Simulation summary

In3Ga3P2Sb4 (C222) was studied in r²SCAN, where its cell length a equals 6.106 Å, its lattice parameter b equals 18.33 Å, its unit cell dimension c equals 6.158 Å, its ρ equals 5.313 g/cm³, its mean nearest-neighbour (NN) spacing equals 2.594 Å and its average distance between Sb and its 4 nearest neighbours equals 2.714 Å.